HfSSe/ZrS2 heterobilayer (top/bottom) in AbC/BaC stacking, upper layer Se-Hf-S bottom to top (anion positions in capital letters, lowest plane first, strained to remove the lattice mismatch) was studied in HSE06 on r2SCAN+rVV10 geometries (remark: not checked against measurements), where its theoretical band gap equals 1.25 eV.

vacancy-compensated Lu-doped ZrO2 in the antipolar Pbca structure, 6.25% Lu on cation sites, 1.56% V_O on O sites (epitaxial constraint: polar phase (111), biaxial strain -2%, orientation of lowest energy for this phase, 1 SQS, Zr30Lu2O63) was studied in LDA (remark: not checked against measurements), where its theoretical band gap (counting any defect levels) equals 3.21 eV.

Within HSE06 on r2SCAN+rVV10 geometries, B1 MgO with 2 of its Mg atoms replaced by Al and 1 Mg site left vacant, in 16 formula units (most stable configuration found, cell and ions fully relaxed, I4/mmm symmetry) (remark: not checked against measurements) is found to have a theoretical band gap of 6.75 eV.

Si,Ti:HfO2, orthorhombic Pbcn, 3.12% Si + 3.12% Ti on cation sites (stress-free, Hf30SiTiO64 SQS supercell, one configuration) was studied in HSE06 on r2SCAN+rVV10 geometries (remark: not checked against measurements), where its theoretical band gap (counting any defect levels) equals 5.17 eV.

Within HSE06, P42/nmc Hf0.5Zr0.5O2 containing 12.5 cation% Gd, 6.25 cation% Si and compensating vacancies on 3.12% of O sites (stress-free, Hf13Zr13Gd4Si2O62 SQS supercell, one configuration) (remark: not checked against measurements; the tetragonal cell is distorted, and is tetragonal only on average; 4f levels left out) is found to have a theoretical band gap (counting any defect levels) of 5.63 eV.

tetragonal (P42/nmc) Hf0.5Zr0.5O2 with Mg on 3.12% of the cation sites and Ta on 6.25% of the cation sites (stress-free, one quasi-random Zr15Hf14Ta2MgO64 cell) was studied in HSE06 (remark: not checked against measurements; the tetragonal cell is distorted, and is tetragonal only on average), where its theoretical band gap (counting any defect levels) equals 5.51 eV.

Within HSE06 on r2SCAN+rVV10 geometries, wurtzite GaN co-doped with Mg (4.17% of cation sites) and Sn (4.17% of cation sites) (stress-free, Ga44Mg2Sn2N48 SQS supercell, one configuration) (remark: this method missed its lab check) is found to have a theoretical band gap (counting any defect levels) of 2.98 eV.

strontium-doped ZrO2 in the polar Pca2_1 phase, Sr on 6.25% of cation sites with compensating V_O on 3.12% of O sites ((111) film with ε_xx = ε_yy = 0% in the film plane, one Zr30Sr2O62 SQS supercell, homogeneous reversal via space group Pbcm, O atoms traversing the cation planes) was studied in HSE06 on r2SCAN+rVV10 geometries, where its theoretical band gap (at the transition state) equals 4.84 eV.